| formula | space group | system | theory | remark | result |
|---|---|---|---|---|---|
| S5 Se1 W2 Zr1 | Cm | - | OFR2 | - | density of states within about 0.2 eV of the Fermi level 0.607 states/eV per atom |
| B3 Nb2 | Cmcm | - | r²SCAN | - | lattice constant a 3.307 Å; lattice constant b 19.50 Å; lattice constant c 3.126 Å; density 7.192 g/cm³; mean distance to the nearest neighbour 2.049 Å |
| Co1 Cu1 | R-3m | external pressure of 2 GPa | GGA-PBEsol | - | density 9.455 g/cm³; mean distance to the nearest neighbour 2.451 Å; shortest distance from Cu to another atom 2.451 Å |
| Ge1 Pb1 Si1 | P-3m1 | - | r²SCAN | - | formation energy 0.16 eV/atom |
| tantalum phosphide (TaP) | I41md | -0.8% uniaxial deformation along [110] | r²SCAN | - | energy relative to the unstrained cell 1.232 meV/atom; uniaxial stress, positive in tension -3.260 GPa |
| IrGe2 | Fm-3m | - | BLYP | - | lowest optical phonon at the zone centre (negative if imaginary) 135.5 cm⁻¹ |
| Cr1 Sn12 | Im-3 | - | GGA-PBEsol | - | bulk modulus 54 GPa |
| Ba1 Ca2 Cu2 In2 | R-3m | - | MACE-MPA-0 (machine-learned potential) | doubtful: it relaxed to a cell whose proportions differ from the given one's by over 8%; without LO-TO splitting | highest zone-center phonon frequency 178 cm-1 |